Formula  Case  Method  Remark  Result
Si dangling bond (backed by two Ge and one Si) with Al in place of the Si near the interface of HfO2/SiO2 on Si0.75Ge0.25(001) strained to Si  interface 4: lower (001) face of Si0.75Ge0.25 abutting SiO2, 0.6 Å into Si0.75Ge0.25  HISS  one site in one model; one charge is only metastable; the defect moves or rebonds away from this site; the same calculation in HSE06 missed its lab check  defect transition level (-1/-2) above EV of Si0.75Ge0.25 -0.21 eV
SiO2/Si0.75Ge0.25(110) interface with the Si0.75Ge0.25 strained to Si  Si dangling bond (backed by three Si, a centre of the Pb family) near the interface, within Si0.75Ge0.25, 0.8 Å from interface no. 2  HSE06  one site in one model; this method failed its lab check on Si and SiC  defect transition level (0/-1) above EV of Si0.75Ge0.25 0.85 eV; trap level (0/-1) below EC of Si0.75Ge0.25 0.04 eV; (0/-1) charge transition level above the VBM of amorphous SiO2 4.72 eV; (0/-1) charge transition level below the CBM of amorphous SiO2 2.75 eV
H_i near the pseudomorphic Si0.75Ge0.25/Si(001) interface  d = 1.3 Å from interface 1 into Si0.75Ge0.25, q = +1: 2 Si neighbours, q = -1: 1 Si neighbours  HISS  one site in one model; its depth differs with its charge; the same calculation in HSE06 missed its lab check  defect transition level (+1/-1) above EV of Si0.75Ge0.25 0.77 eV